Computed values

## single Cu adatom on the W(110) surface whose outermost layer is one-quarter Ru
GGA-PBEsol results
remark: not checked against measurements; the added element's arrangement is assumed
hopping barrier along the easiest diffusion direction: 0.372 eV